Computed values

Crystal & Case & Theory & Remark & Result \\
\hline
pristine Ta(110) & ordered monolayer of C6H6O (R-OH → RO* + ½ H2, R = phenyl), 3.72 molecules per nm², 2 per cell & rev-vdW-DF2 & a ring has leant over, and binds through its carbons & mean number of bonds to the surface 8 per molecule; mean bond length from the molecule's O to the surface's Ta 2.25 Å; mean bond length from the molecule's C to the surface's Ta 2.45 Å \\
bare Rh(111) & ordered monolayer of the carboxylic acid C8H8O2 (R-COOH → RCOO* + ½ H2, R = benzyl), 4.6 molecules per nm², 2 per cell & rev-vdW-DF2 & - & mean number of bonds to the surface 2 per molecule; mean bond length from the molecule's O to the surface's Rh 2.08 Å \\
4H-SiC(0001), with one OH on each top Si atom & ordered monolayer of the silanetriol C2H8O3Si (O-H* + R-Si(OH)3 → O-Si(OH)2R* + H2O, R = ethyl), 4.88 molecules per nm², 2 per cell & rev-vdW-DF2 & on the hexagonally stacked one of this polytype's two terraces; the silanes aren't cross-linked & mean number of bonds to the surface 1 per molecule; mean bond length from the molecule's Si to the surface's O 1.65 Å \\